Q: What does r²SCAN give for lithium perchlorate (LiClO₄) (Pnma, orthorhombic)?
A: The slope of Eg versus pressure is 96.4 meV/GPa, the calculated dE_g/d ln V is -2.78 eV, the calculated dE_g^dir/d ln V is -3.38 eV and the bulk modulus is 28.8 GPa.

Q: What does r²SCAN give for La₄Ni₂Zn₃ (C2/m, monoclinic)?
A: The maximum ρλ over the transport axes is 22.1 ×10⁻¹⁶ Ω m².